First-principles data

We ran r2SCAN on Ti<sub>60</sub>Si<sub>40</sub> glass (at.%) (remark: a learned potential made the glass; not converged) and found that its thermopower at 300 K is 0.6 μV/K. When non-crystalline W<sub>70</sub>B<sub>30</sub> (at.%) is calculated with r2SCAN (remark: a learned potential made the glass; not converged), the thermopower at 300 K is -2.9 μV/K. When amorphous Ni54Ti27Mo19 is calculated with r2SCAN (remark: a learned potential made the glass; not converged), the thermopower at 300 K is 1.4 μV/K. We ran r2SCAN on Ni<sub>53</sub>Ir<sub>29</sub>Si<sub>5</sub>N<sub>13</sub> glass (at.%) (remark: a learned potential made the glass; not converged) and found that its thermopower at 300 K is 1.6 μV/K. We ran r2SCAN on amorphous Ca60Al30Ga10 (remark: a learned potential made the glass; not converged) and found that its thermopower at 300 K is 3.4 μV/K. When Zr<sub>50</sub>W<sub>10</sub>N<sub>40</sub> glass (at.%) is calculated with r2SCAN (remark: a learned potential made the glass; some cells are partly ordered; not converged), the thermopower at 300 K is -1.1 μV/K. When Ta<sub>60</sub>Si<sub>20</sub>N<sub>20</sub> glass (at.%) is calculated with r2SCAN (remark: a learned potential made the glass; some cells are partly ordered; not converged), the thermopower at 300 K is -0.3 μV/K. When non-crystalline Ni<sub>51</sub>Ta<sub>24</sub>Zr<sub>14</sub>P<sub>11</sub> (at.%) is calculated with r2SCAN (remark: a learned potential made the glass; not converged), the thermopower at 300 K is 2.4 μV/K. When non-crystalline W<sub>51</sub>Zr<sub>13</sub>B<sub>36</sub> (at.%) is calculated with r2SCAN (remark: a learned potential made the glass; not converged), the thermopower at 300 K is 2.3 μV/K. When Ni<sub>68</sub>Ti<sub>12</sub>Ta<sub>11</sub>N<sub>9</sub> glass (at.%) is calculated with r2SCAN (remark: a learned potential made the glass; not converged), the thermopower at 300 K is 1.3 μV/K. We ran r2SCAN on amorphous Mo74Si26 (remark: a learned potential made the glass; not converged) and found that its thermopower at 300 K is -1.5 μV/K. We ran r2SCAN on non-crystalline Zr<sub>62</sub>Ni<sub>38</sub> (at.%) (remark: a learned potential made the glass; not converged) and found that its thermopower at 300 K is 1.7 μV/K. When non-crystalline W<sub>75</sub>Hf<sub>11</sub>Ni<sub>8</sub>Si<sub>6</sub> (at.%) is calculated with r2SCAN (remark: a learned potential made the glass; some cells are partly ordered; not converged), the thermopower at 300 K is 0.9 μV/K. We ran r2SCAN on non-crystalline Zr<sub>50</sub>Nb<sub>29</sub>Ta<sub>21</sub> (at.%) (remark: a learned potential made the glass; some cells are partly ordered; not converged) and found that its thermopower at 300 K is 3.0 μV/K. We ran r2SCAN on non-crystalline W<sub>58</sub>Ta<sub>37</sub>Y<sub>5</sub> (at.%) (remark: a learned potential made the glass; some cells are partly ordered; not converged) and found that its thermopower at 300 K is -1.2 μV/K. We ran r2SCAN on non-crystalline W<sub>70</sub>C<sub>30</sub> (at.%) (remark: a learned potential made the glass; not converged) and found that its thermopower at 300 K is 0.2 μV/K. We ran r2SCAN on non-crystalline Cu<sub>75</sub>Zr<sub>25</sub> (at.%) (remark: a learned potential made the glass; some cells are partly ordered; not converged) and found that its thermopower at 300 K is 2.1 μV/K. When non-crystalline Ta<sub>48</sub>Ti<sub>31</sub>Ni<sub>21</sub> (at.%) is calculated with r2SCAN (remark: a learned potential made the glass; not converged), the thermopower at 300 K is 3.8 μV/K. When Zr<sub>51</sub>Si<sub>15</sub>B<sub>20</sub>P<sub>14</sub> glass (at.%) is calculated with r2SCAN (remark: a learned potential made the glass; not converged), the thermopower at 300 K is -3.8 μV/K. When amorphous Zr75Ti18Si7 is calculated with r2SCAN (remark: a learned potential made the glass; some cells are partly ordered; not converged), the thermopower at 300 K is 1.7 μV/K. When non-crystalline Ti<sub>70</sub>B<sub>30</sub> (at.%) is calculated with r2SCAN (remark: a learned potential made the glass; not converged), the thermopower at 300 K is 0.9 μV/K. We ran r2SCAN on amorphous W50B27Ta15Si8 (remark: a learned potential made the glass; not converged) and found that its thermopower at 300 K is 1.3 μV/K. We ran r2SCAN on non-crystalline Ta<sub>62</sub>Cu<sub>38</sub> (at.%) (remark: a learned potential made the glass; some cells are partly ordered; not converged) and found that its thermopower at 300 K is 2.8 μV/K. We ran r2SCAN on amorphous W63Ir37 (remark: a learned potential made the glass; some cells are partly ordered; not converged) and found that its thermopower at 300 K is -1.7 μV/K. We ran r2SCAN on non-crystalline Hf<sub>70</sub>Cu<sub>30</sub> (at.%) (remark: a learned potential made the glass; not converged) and found that its thermopower at 300 K is 3.3 μV/K. When amorphous Mg40B21Ti21Zr18 is calculated with r2SCAN (remark: a learned potential made the glass; the alloy has partly unmixed; not converged), the thermopower at 300 K is 1.0 μV/K. When non-crystalline Mo<sub>44</sub>Zn<sub>18</sub>Al<sub>12</sub>B<sub>26</sub> (at.%) is calculated with r2SCAN (remark: a learned potential made the glass; not converged), the thermopower at 300 K is -1.1 μV/K. We ran r2SCAN on non-crystalline Mo<sub>72</sub>Ni<sub>28</sub> (at.%) (remark: a learned potential made the glass; not converged) and found that its thermopower at 300 K is 1.8 μV/K. When non-crystalline Cu<sub>66</sub>Ni<sub>19</sub>P<sub>15</sub> (at.%) is calculated with r2SCAN (remark: a learned potential made the glass; not converged), the thermopower at 300 K is -0.1 μV/K. We ran r2SCAN on amorphous Ca54Ti21Zr18Ni7 (remark: a learned potential made the glass; the alloy has partly unmixed; not converged) and found that its thermopower at 300 K is -0.3 μV/K. We ran r2SCAN on non-crystalline Ni<sub>65</sub>Zn<sub>35</sub> (at.%) (remark: a learned potential made the glass; some cells are partly ordered; not converged) and found that its thermopower at 300 K is -11.5 μV/K. When non-crystalline Ta<sub>70</sub>C<sub>30</sub> (at.%) is calculated with r2SCAN (remark: a learned potential made the glass; not converged), the thermopower at 300 K is -0.9 μV/K.